{"formula": "wurtzite GaN", "sg": "P63mc", "case": "Y incorporated on the Ga sublattice (Y_Ga), neutral defect, directionally averaged", "xc": "PBEsol (partly with r2SCAN force constants) + T-matrix and Boltzmann transport", "remark": "the same calculation in r2SCAN missed its lab check; from a small supercell, whose images affect the defect strongly", "lattice thermal conductivity (LTC) with 1 × 10^17 defects/cm^3 at T = 300 K [W/m-K]": 224, "κL at 300 K with 1 × 10¹⁸ defects/cm³ [W/m-K]": 221, "lattice thermal conductivity at 300 K for a defect concentration of 1 × 10¹⁹ cm⁻³ [W/m-K]": 196, "κ_latt(300 K) at a defect concentration of 1×10²⁰ cm⁻³ [W/m-K]": 120, "phonon thermal conductivity at 300 K and a defect density of 1 × 10²¹ cm⁻³ [W/m-K]": 42.8}
{"formula": "wurtzite AlN co-doped with Zn (25% of cation sites) and Hf (25% of cation sites)", "case": "zero external stress, random alloy modelled by one Al24Zn12Hf12N48 SQS", "xc": "HSE06 hybrid DFT", "c-axis longitudinal speed of sound under open-circuit conditions [km/s]": 6.31}
{"formula": "the reaction Ta((CH3)3CN)(NH2)* → Ta((CH3)3CN)(NH)* + H* on N-terminated ε-TaN(10-11)", "xc": "rev-vdW-DF2", "remark": "this method puts whole depositions too far uphill", "reaction energy relative to isolated adsorbed species, without coadsorbate interactions [eV]": -0.67}
{"formula": "aluminum-doped HfO2 in the polar Pca2_1 phase, Al on 6.25% of cation sites with compensating V_O on 1.56% of O sites", "case": "(001) film, -3% biaxial strain, one Hf30Al2O63 SQS, lowest-barrier unconstrained switching path found, 32 f.u.", "xc": "DFT (PBEsol)", "remark": "not checked against measurements; the path passes a structure below both polar states", "energy barrier for polarization reversal [meV per formula unit]": 34.2}